Relaxed structures from a DFT study of Mg on W's site at the 1/2⟨111⟩ edge dislocation in W (Im-3m)

They can include metastable forms and reference structures, such as a clean host or a free molecule. Learned potentials proposed many of the starting structures, and made any amorphous part.

The defect in the dipole's cell (MgW608), relaxed in PBEsol with the first 428 atoms held:
609
Lattice="39.8148 0 0 0.4843 31.2347 -2.5757 0 0 7.7272" pbc="T T T"
W 0.711 15.689 -1.291
W 3.355 15.82 -1.294
W 6.01 15.929 -1.294
W 14.012 15.882 -1.284
W 8.679 15.984 -1.291
W 11.351 15.967 -1.287
W 27.293 19.743 -1.307
W 29.903 19.706 -1.28
W 32.508 19.807 -1.268
W 24.691 19.888 -1.308
W 22.074 20.048 -1.298
W 35.114 19.969 -1.275
W 37.748 20.111 -1.284
W 0.592 20.234 -1.29
W 19.429 20.182 -1.291
W 3.272 20.339 -1.292
W 16.762 20.297 -1.286
W 5.967 20.417 -1.292
W 11.377 20.444 -1.288
W 14.076 20.389 -1.286
W 8.672 20.455 -1.29
W 28.317 24.322 -1.302
W 25.301 24.433 -1.316
W 34.634 24.493 -1.264
W 22.467 24.559 -1.307
W 37.432 24.606 -1.277
W 0.388 24.712 -1.285
W 19.688 24.675 -1.297
W 3.152 24.807 -1.289
W 16.925 24.777 -1.291
W 5.909 24.88 -1.291
W 8.663 24.918 -1.29
W 11.415 24.911 -1.289
W 14.168 24.861 -1.289
W 28.538 28.661 -1.29
W 31.413 28.692 -1.287
W 25.661 28.755 -1.287
W 34.294 28.822 -1.287
W 22.781 28.905 -1.29
W 19.92 29.047 -1.291
W 37.164 28.962 -1.287
W 40.011 29.091 -1.287
W 3.028 29.21 -1.289
W 17.08 29.177 -1.29
W 5.849 29.31 -1.29
W 14.257 29.289 -1.29
W 8.653 29.368 -1.291
W 11.45 29.361 -1.29
W 31.744 24.36 -1.244
W 5.374 9.097 -0.057
W 7.901 9.272 -0.063
W 26.541 22.045 -0.076
W 0.574 0.068 -0.001
W 17.627 0.074 -0.002
W 3.426 0.197 -0.001
W 14.772 0.211 -0.003
W 6.273 0.311 -0.003
W 11.928 0.324 0
W 9.102 0.365 -0.002
W 34.573 4.195 0
W 37.372 4.295 -0.003
W 0.37 4.408 -0.006
W 3.21 4.536 -0.01
W 6.105 4.687 -0.01
W 12.079 4.715 -0.001
W 9.093 4.819 0
W 37.193 8.722 -0.002
W 39.901 8.827 -0.008
W 2.76 8.949 -0.023
W 10.375 9.293 0.041
W 37.052 13.234 0.002
W 39.701 13.363 0
W 2.523 13.502 -0.004
W 5.157 13.643 -0.005
W 7.801 13.742 -0.004
W 13.098 13.666 0.002
W 10.452 13.753 0
W 31.679 17.526 0.002
W 34.318 17.644 0.003
W 36.952 17.787 0.001
W 18.472 17.949 0.001
W 39.592 17.923 -0.003
W 2.43 18.047 -0.005
W 5.097 18.148 -0.005
W 15.82 18.071 0.002
W 7.779 18.21 -0.003
W 10.468 18.217 0
W 13.151 18.166 0.002
W 29.042 21.943 -0.008
W 23.981 22.227 -0.038
W 34.084 22.199 0.041
W 36.724 22.337 0.015
W 21.334 22.366 -0.014
W 18.644 22.481 -0.005
W 39.41 22.452 0.003
W 2.308 22.552 -0.002
W 5.031 22.632 -0.004
W 15.933 22.578 -0.001
W 7.758 22.681 -0.003
W 10.486 22.687 -0.001
W 13.212 22.651 0
W 27.516 26.477 0.012
W 30.499 26.459 -0.01
W 24.566 26.638 -0.007
W 33.462 26.607 0.008
W 21.699 26.785 -0.009
W 36.336 26.751 0.008
W 18.875 26.91 -0.005
W 39.164 26.873 0.003
W 2.158 26.983 0
W 16.072 27.02 -0.002
W 4.952 27.076 -0.002
W 7.733 27.134 -0.003
W 10.508 27.145 -0.002
W 13.285 27.104 -0.001
W 33.269 30.965 0
W 36.119 31.087 -0.002
W 38.972 31.217 -0.001
W 12.895 9.13 0.063
W 31.534 22.019 0.076
W 7.845 6.914 1.249
W 33.685 1.962 1.288
W 36.509 2.071 1.286
W 39.346 2.193 1.285
W 2.385 2.325 1.284
W 13.895 2.44 1.286
W 5.261 2.468 1.286
W 8.141 2.579 1.282
W 11.014 2.568 1.288
W 36.365 6.465 1.286
W 39.13 6.564 1.281
W 2.091 6.674 1.271
W 4.908 6.789 1.259
W 11.331 6.902 1.325
W 36.219 10.936 1.29
W 38.894 11.047 1.287
W 1.731 11.175 1.279
W 4.355 11.326 1.27
W 6.958 11.479 1.267
W 9.565 11.543 1.288
W 12.173 11.461 1.306
W 33.473 15.345 1.292
W 36.124 15.464 1.291
W 38.766 15.598 1.287
W 1.592 15.734 1.284
W 14.896 15.844 1.292
W 4.239 15.86 1.281
W 12.24 15.945 1.29
W 6.899 15.955 1.283
W 9.57 15.986 1.287
W 28.16 19.714 1.275
W 30.771 19.728 1.302
W 25.556 19.831 1.266
W 33.374 19.86 1.307
W 22.949 19.998 1.275
W 35.988 20.02 1.298
W 20.313 20.139 1.283
W 38.631 20.154 1.289
W 1.483 20.271 1.284
W 17.653 20.261 1.288
W 4.169 20.369 1.283
W 6.868 20.435 1.285
W 12.278 20.431 1.289
W 14.973 20.361 1.29
W 9.574 20.457 1.287
W 29.625 24.324 1.299
W 26.275 24.381 1.25
W 32.724 24.407 1.321
W 23.402 24.52 1.266
W 35.573 24.531 1.308
W 20.612 24.637 1.277
W 38.357 24.643 1.295
W 1.309 24.746 1.289
W 17.845 24.745 1.283
W 4.072 24.835 1.286
W 15.086 24.836 1.286
W 6.828 24.898 1.285
W 9.58 24.921 1.286
W 12.332 24.899 1.287
W 26.622 28.713 1.289
W 29.496 28.659 1.29
W 32.372 28.73 1.287
W 23.739 28.855 1.287
W 35.253 28.87 1.289
W 20.871 29.001 1.285
W 38.115 29.006 1.289
W 1.141 29.131 1.288
W 18.025 29.135 1.285
W 3.97 29.246 1.286
W 6.786 29.336 1.285
W 12.383 29.343 1.285
W 15.196 29.255 1.286
W 9.586 29.374 1.285
W 3.644 8.994 2.544
W 6.228 9.16 2.504
W 8.746 9.3 2.54
W 27.375 21.99 2.507
W 24.843 22.174 2.525
W 1.525 0.112 2.575
W 4.377 0.238 2.574
W 15.724 0.166 2.573
W 7.218 0.338 2.571
W 12.874 0.291 2.574
W 10.042 0.362 2.574
W 35.505 4.226 2.575
W 38.308 4.331 2.572
W 1.313 4.449 2.568
W 4.167 4.583 2.566
W 7.089 4.737 2.574
W 13.058 4.661 2.581
W 10.076 4.81 2.566
W 38.098 8.755 2.572
W 0.982 8.865 2.564
W 11.222 9.255 2.642
W 35.28 13.158 2.579
W 37.936 13.276 2.577
W 0.766 13.408 2.574
W 3.401 13.55 2.571
W 13.976 13.623 2.578
W 6.037 13.683 2.571
W 11.336 13.732 2.577
W 8.685 13.758 2.573
W 32.56 17.559 2.578
W 35.196 17.692 2.578
W 37.831 17.834 2.575
W 0.66 17.966 2.572
W 16.705 18.033 2.577
W 3.317 18.084 2.57
W 14.043 18.138 2.578
W 5.99 18.174 2.571
W 8.675 18.219 2.573
W 11.364 18.205 2.576
W 29.852 21.943 2.608
W 32.369 22.081 2.645
W 34.953 22.248 2.605
W 22.222 22.323 2.556
W 19.544 22.444 2.569
W 37.614 22.377 2.585
W 0.498 22.487 2.577
W 16.838 22.548 2.574
W 3.215 22.581 2.572
W 14.12 22.63 2.576
W 5.939 22.653 2.572
W 8.667 22.688 2.573
W 11.395 22.68 2.575
W 28.518 26.434 2.583
W 31.505 26.505 2.575
W 25.536 26.583 2.568
W 22.649 26.739 2.566
W 34.427 26.659 2.583
W 37.282 26.793 2.581
W 19.814 26.871 2.57
W 40.102 26.911 2.577
W 3.09 27.016 2.574
W 17.005 26.986 2.572
W 5.88 27.1 2.573
W 8.658 27.144 2.573
W 11.433 27.137 2.574
W 14.212 27.08 2.574
W 31.377 30.904 2.578
W 34.218 31.004 2.575
W 37.07 31.13 2.574
W 3.022 6.712 3.841
W 5.87 6.835 3.829
W 5.223 11.382 3.842
W 7.826 11.514 3.846
W 26.424 19.783 3.842
W 23.821 19.945 3.847
W 27.263 24.342 3.824
W 24.346 24.479 3.839
W 21.538 24.598 3.849
W 34.625 1.996 3.863
W 37.454 2.111 3.861
W 0.48 2.236 3.86
W 3.342 2.372 3.86
W 14.856 2.39 3.862
W 6.223 2.512 3.862
W 11.973 2.532 3.86
W 9.099 2.584 3.859
W 37.286 6.497 3.86
W 0.238 6.599 3.854
W 8.96 6.919 3.85
W 12.319 6.864 3.899
W 37.113 10.971 3.865
W 39.78 11.088 3.86
W 2.609 11.222 3.852
W 13.041 11.413 3.883
W 10.437 11.53 3.874
W 34.358 15.382 3.868
W 37.005 15.508 3.865
W 39.646 15.643 3.862
W 2.473 15.778 3.858
W 15.778 15.802 3.867
W 5.124 15.897 3.857
W 13.127 15.916 3.867
W 7.788 15.974 3.86
W 10.46 15.981 3.864
W 29.031 19.7 3.86
W 31.639 19.763 3.882
W 34.242 19.916 3.879
W 21.195 20.095 3.856
W 36.866 20.067 3.87
W 18.542 20.222 3.863
W 39.518 20.195 3.863
W 2.377 20.306 3.859
W 15.868 20.331 3.865
W 5.068 20.395 3.859
W 7.77 20.447 3.861
W 13.178 20.412 3.865
W 10.476 20.453 3.863
W 30.748 24.329 3.899
W 33.686 24.453 3.89
W 36.505 24.568 3.879
W 18.767 24.71 3.857
W 39.28 24.678 3.868
W 2.231 24.778 3.863
W 16.005 24.808 3.861
W 4.99 24.859 3.861
W 7.746 24.911 3.861
W 10.498 24.919 3.862
W 13.25 24.882 3.862
W 27.58 28.676 3.862
W 30.454 28.664 3.868
W 24.7 28.804 3.863
W 33.333 28.774 3.864
W 36.209 28.917 3.865
W 21.824 28.954 3.861
W 39.063 29.049 3.864
W 18.971 29.092 3.86
W 2.086 29.171 3.863
W 16.137 29.217 3.861
W 4.91 29.28 3.861
W 13.319 29.319 3.861
W 7.72 29.356 3.861
W 10.518 29.371 3.861
W 16.676 0.12 5.149
W 5.325 0.277 5.149
W 13.822 0.253 5.149
W 8.161 0.356 5.148
W 36.438 4.259 5.149
W 39.246 4.369 5.146
W 2.259 4.491 5.142
W 5.133 4.634 5.141
W 11.078 4.768 5.137
W 39.001 8.79 5.146
W 1.873 8.905 5.135
W 4.513 9.043 5.108
W 7.064 9.223 5.073
W 1.645 13.455 5.149
W 4.278 13.598 5.146
W 6.918 13.717 5.147
W 38.711 17.879 5.149
W 1.544 18.008 5.147
W 4.206 18.118 5.146
W 6.884 18.195 5.147
W 28.222 21.951 5.107
W 25.703 22.115 5.086
W 23.107 22.277 5.124
W 20.442 22.406 5.141
W 17.742 22.515 5.148
W 4.122 22.608 5.147
W 6.848 22.669 5.148
W 29.501 26.424 5.149
W 23.604 26.691 5.143
W 20.755 26.829 5.144
W 17.939 26.949 5.147
W 6.806 27.119 5.148
W 9.583 27.148 5.149
W 15.141 27.052 5.149
W 39.438 0.025 5.15
W 2.475 0.155 5.151
W 10.984 0.347 5.151
W 14.028 4.606 5.156
W 8.095 4.783 5.159
W 36.287 8.69 5.151
W 12.057 9.2 5.225
W 9.556 9.3 5.156
W 36.167 13.195 5.154
W 38.819 13.319 5.152
W 12.218 13.703 5.154
W 9.568 13.762 5.15
W 33.439 17.599 5.154
W 36.074 17.739 5.153
W 17.589 17.992 5.153
W 14.932 18.106 5.154
W 9.572 18.221 5.15
W 12.259 18.189 5.153
W 30.696 21.97 5.212
W 33.223 22.145 5.207
W 35.836 22.293 5.172
W 38.511 22.415 5.157
W 1.403 22.52 5.151
W 15.027 22.606 5.151
W 9.577 22.69 5.15
W 12.304 22.668 5.151
W 26.515 26.529 5.15
W 32.489 26.555 5.159
W 35.384 26.706 5.16
W 38.225 26.834 5.155
W 1.223 26.947 5.152
W 4.022 27.047 5.15
W 12.358 27.123 5.15
W 32.322 30.931 5.152
W 35.168 31.045 5.15
W 38.021 31.173 5.15
W 35.567 2.032 6.438
W 38.399 2.151 6.436
W 1.431 2.28 6.436
W 4.301 2.42 6.437
W 12.933 2.49 6.436
W 7.182 2.55 6.436
W 10.057 2.582 6.439
W 35.444 6.435 6.438
W 38.208 6.53 6.435
W 1.163 6.636 6.426
W 3.961 6.749 6.413
W 6.849 6.882 6.393
W 35.324 10.903 6.442
W 38.005 11.008 6.439
W 0.849 11.131 6.433
W 3.483 11.273 6.424
W 6.089 11.435 6.417
W 8.694 11.537 6.429
W 35.241 15.422 6.443
W 37.886 15.553 6.44
W 13.293 6.811 6.466
W 10.273 6.922 6.451
W 11.304 11.501 6.455
W 19.298 15.622 -1.288
W 16.659 15.758 -1.285
W 26.238 4.121 0
W 29.012 4.095 0.001
W 31.789 4.123 0.001
W 23.449 4.189 -0.003
W 20.662 4.298 0.003
W 17.838 4.414 0.004
W 14.992 4.554 0.007
W 23.552 8.639 -0.033
W 26.275 8.575 0.021
W 29.021 8.553 -0.007
W 31.746 8.574 0.004
W 34.474 8.634 0.001
W 20.855 8.728 -0.005
W 18.156 8.838 0.01
W 15.49 8.967 0.025
W 29.023 13.021 0.001
W 31.712 13.047 0.002
W 23.659 13.141 -0.008
W 26.337 13.054 -0.003
W 34.39 13.124 0.003
W 21.01 13.249 -0.004
W 18.364 13.385 -0.002
W 15.732 13.527 0.003
W 26.379 17.54 -0.005
W 29.029 17.482 0
W 23.743 17.668 -0.004
W 21.111 17.813 -0.002
W 27.611 30.896 -0.001
W 30.434 30.887 0.002
W 24.773 30.991 0.001
W 21.92 31.124 0.001
W 25.276 1.927 1.288
W 28.077 1.873 1.287
W 30.876 1.887 1.287
W 22.457 2.026 1.289
W 19.622 2.152 1.29
W 16.77 2.29 1.288
W 25.361 6.329 1.269
W 28.102 6.324 1.286
W 30.849 6.333 1.289
W 33.606 6.383 1.288
W 19.825 6.528 1.29
W 22.609 6.457 1.301
W 17.06 6.647 1.302
W 14.248 6.764 1.31
W 28.121 10.79 1.284
W 30.824 10.794 1.289
W 33.529 10.848 1.29
W 22.742 10.893 1.294
W 25.428 10.862 1.266
W 20.053 11.028 1.285
W 17.402 11.147 1.295
W 14.775 11.3 1.302
W 25.469 15.326 1.282
W 28.134 15.26 1.284
W 30.808 15.269 1.289
W 22.817 15.443 1.283
W 20.176 15.577 1.286
W 17.539 15.713 1.29
W 18.58 0.028 2.574
W 27.168 4.102 2.58
W 29.936 4.099 2.577
W 32.715 4.143 2.576
W 24.384 4.159 2.576
W 21.587 4.255 2.573
W 18.783 4.373 2.579
W 15.946 4.505 2.583
Mg 24.478 8.611 2.576
W 27.241 8.562 2.577
W 29.926 8.555 2.578
W 32.659 8.59 2.577
W 21.72 8.697 2.574
W 35.38 8.661 2.577
W 19.054 8.799 2.58
W 16.372 8.921 2.595
W 13.754 9.071 2.624
W 27.234 13.042 2.578
W 29.919 13.023 2.577
W 24.553 13.11 2.571
W 32.606 13.068 2.578
W 21.888 13.217 2.568
W 19.244 13.339 2.573
W 16.608 13.478 2.577
W 27.261 17.511 2.572
W 29.911 17.484 2.576
W 24.62 17.62 2.571
W 21.989 17.765 2.573
W 19.353 17.904 2.576
W 28.553 30.881 2.577
W 25.72 30.952 2.575
W 22.871 31.078 2.577
W 20.015 31.215 2.575
W 26.3 10.791 3.849
W 26.213 1.9 3.864
W 29.012 1.868 3.864
W 31.81 1.906 3.864
W 23.4 1.992 3.865
W 20.572 2.111 3.866
W 17.724 2.243 3.865
W 29.02 6.316 3.867
W 31.768 6.346 3.863
W 23.498 6.377 3.885
W 26.249 6.364 3.853
W 34.525 6.407 3.864
W 20.748 6.499 3.869
W 17.986 6.607 3.873
W 15.192 6.724 3.884
W 29.024 10.792 3.866
W 31.727 10.806 3.864
W 23.612 10.914 3.877
W 34.427 10.874 3.867
W 20.941 10.984 3.864
W 18.285 11.103 3.866
W 15.648 11.246 3.875
W 26.357 15.299 3.859
W 29.028 15.257 3.862
W 31.698 15.288 3.866
W 23.701 15.399 3.858
W 21.058 15.529 3.862
W 18.419 15.668 3.865
W 22.681 8.665 5.128
W 22.777 13.172 5.146
W 20.125 13.294 5.148
W 28.144 17.49 5.149
W 25.498 17.578 5.147
W 22.866 17.716 5.148
W 26.667 30.92 5.15
W 25.317 4.136 5.155
W 28.084 4.101 5.152
W 30.864 4.107 5.154
W 22.524 4.225 5.153
W 33.643 4.167 5.152
W 19.721 4.334 5.154
W 16.896 4.459 5.158
W 25.403 8.591 5.181
W 28.11 8.555 5.158
W 30.837 8.562 5.15
W 33.565 8.61 5.154
W 19.951 8.763 5.162
W 17.265 8.878 5.161
W 14.615 9.017 5.189
W 28.123 13.023 5.15
W 30.817 13.034 5.154
W 25.45 13.081 5.152
W 33.499 13.093 5.154
W 17.486 13.43 5.151
W 14.854 13.576 5.155
W 30.796 17.5 5.153
W 20.232 17.861 5.15
W 29.494 30.876 5.152
W 23.824 31.033 5.153
W 20.968 31.17 5.151
W 27.147 1.879 6.439
W 29.943 1.875 6.439
W 32.747 1.932 6.44
W 24.339 1.958 6.44
W 21.512 2.064 6.441
W 18.675 2.197 6.441
W 15.813 2.339 6.439
W 27.189 6.329 6.435
W 29.933 6.324 6.439
W 24.429 6.378 6.441
W 32.686 6.362 6.441
W 21.664 6.464 6.446
W 18.907 6.569 6.447
W 27.224 10.802 6.434
W 29.924 10.788 6.439
W 32.628 10.825 6.442
W 24.519 10.859 6.436
W 21.829 10.951 6.44
W 19.168 11.062 6.441
W 16.524 11.195 6.448
W 27.247 15.279 6.436
W 29.917 15.258 6.44
W 32.586 15.314 6.443
W 24.584 15.359 6.434
W 21.936 15.488 6.435
W 16.129 6.685 6.456
W 13.906 11.357 6.458
